Calculated properties

CsMoSeO6 [P312, No. 149]; SCAN; density of states within about 0.2 eV of the Fermi energy: 0.184 states/eV per atom
Ga2Si2S5O [Cm, No. 8]; hybrid DFT (HSE06); mass density: 3.400 g cm⁻³; mean nearest-neighbour distance: 2.042 Å; unit-cell parameter a: 5.755 Å; b lattice parameter: 10.19 Å; lattice parameter c: 6.219 Å; conventional unit cell angle β: 94.98 degrees
Ru6Ge2Si [P-62m, No. 189]; DFT (PBEsol); density of states within about 0.2 eV of the Fermi energy: 1.245 states/eV per atom
Nb2AuC [P63/mmc], +2% biaxial strain in the (11-20) plane; DFT (r2SCAN); volume: 15.3 Å^3/atom
Co3GaAl2In [C2/m], -1.5% biaxial strain in the (001) plane; DFT (r2SCAN); calculated bandgap: 0.00 eV
CrRhNi6 [P4/mmm, No. 123]; DFT (PBEsol) (remark: doubtful); spin polarization near the Fermi level: -4.36 %
CsCuSe [Cmcm, No. 63]; PET-MAD-S 1.6+D3(BJ) (machine-learned potential); formation enthalpy: -0.81 eV/atom
HfMnAuRh [F-43m, No. 216]; DFT (r2SCAN); magnetic moment: 1.17 μ_B/atom
V2Se3SH2 [R3m, No. 160]; r2SCAN+D3(BJ); average electron effective mass: 0.89 m_e
Y4GeBiSe2 [Imma], -2% biaxial strain in the (001) plane; DFT (PBEsol); density of states within about 0.4 eV of the Fermi energy: 0.287 states/eV per atom; E_strain: 13.02 meV per atom; mean in-plane stress σ_∥ (positive = tensile): -4.258 GPa
ordered Mg0.25Cd0.5Hg0.25Te [P3m1, No. 156]; PBEsol+D3; formation enthalpy: -0.35 eV/atom
NaAu3ZrSe2S2 [Cmm2]; vdW-DF-cx; volume: 25.4 Å^3/atom
MgY2Ni4Ge3 [P-4m2, No. 115]; OFR2; density of states within about 0.2 eV of the Fermi energy: 0.633 states/eV per atom
VFeIrNi [Pmmm, No. 47]; DFT (LDA) (remark: doubtful); density of states within about 0.2 eV of the Fermi energy: 0.696 states/eV per atom; average electron speed at the Fermi level: 3.009 10⁵ m/s; spin polarization near the Fermi level: -30.99 %; maximum local spin moment: 1.820 μ_B
Ag2InCl5 [Cmcm, No. 63]; DFT (PBEsol); volume: 26.3 Å^3/atom
Sr2CoZnO2Se2 [P3m1, No. 156]; hybrid DFT (HSE06); maximum local spin moment: 2.576 μ_B
WRh3 [P6_3/mmc, No. 194]; DFT (r2SCAN); density of states within about 0.2 eV of the Fermi energy: 0.716 states/eV per atom
Mg4Sn3Se5Te2 [R3m, No. 160]; DFT (r2SCAN); volume: 25.0 Å^3/atom
MgIrNiGa [F-43m, No. 216]; DFT (LDA); calculated bandgap: 0.00 eV
Ce2GeCl2 [P-3m1, No. 164], at 6 GPa; HSE06+D3(BJ); maximum local spin moment: 0.976 μ_B
ZrP2O6H2 [P-3m1, No. 164], +0.8% biaxial strain in the (0001) plane; HSE06+D3 (remark: doubtful); hole effective mass (harmonic mean over directions): 1.881 m_e
Hf2N [P4_2/mnm, No. 136]; DFT (r2SCAN) (remark: doubtful); formation enthalpy: -1.35 eV/atom
Ti6Co5Ir [Immm, No. 71], -1% uniaxial strain along [010]; hybrid DFT (HSE06); volume: 13.9 Å^3/atom
La2Zr2O7 [P2_1, No. 4]; DFT (PBEsol); lowest q = 0 optical phonon frequency ν_opt (minus sign if imaginary): 50.27 cm-1; ε_∞ (isotropic average): 4.870; n_∞ (orientational average): 2.207
Rh4Co5Ni [P-6m2, No. 187]; PET-OMat-S (machine-learned potential) (remark: without LO-TO splitting); highest-frequency Γ mode without LO–TO splitting: 280 cm-1
PdCo2PtGe2 [Amm2], at 1.5 GPa; DFT (PBEsol); magnetic moment: 0.00 μ_B/atom
Mg2Al [P2_1/m, No. 11]; DFT (r2SCAN); formation enthalpy: 0.04 eV/atom
Y6As5S [C2/m, No. 12], +1% biaxial strain in the (001) plane; DFT (r2SCAN); density of states within about 0.4 eV of the Fermi energy: 0.165 states/eV per atom; E_strain: 2.291 meV per atom; mean in-plane stress σ_∥ (positive = tensile): 1.555 GPa
Ta2NbGa2 [P4/mbm]; DFT (PBEsol); lowest q = 0 optical phonon frequency ν_opt (minus sign if imaginary): 76.63 cm-1
C6H8N2O2 [P21/c], +2% biaxial strain in the (010) plane; rVV10; calculated minimum vertical band gap: 2.221 eV
wurtzite-derived Zn2PN3; DFT (PBEsol); formation enthalpy: -0.48 eV/atom
C8H10P2 [P2_1/c, No. 14]; M06-SX; calculated minimum vertical band gap: 4.879 eV